## a-InGaZnO4 (cooling rate 3 K/ps), O atom (bonded to 1 Ga and 2 Zn; to 2 Ga and 2 Zn without the defect; 2.97 Å from the defect) at interstitial H (charge +1; as a hydroxyl; nearest metals In at 2.6 Å, Zn at 2.6 Å, In at 2.6 Å, Ga at 2.7 Å and Zn at 2.9 Å)
HSE06 on r2SCAN geometries results
remark: such values missed their lab check; a learned potential made the glass; includes a lasting rearrangement of the glass
¹⁷O quadrupolar coupling constant C_Q: 3.38 MHz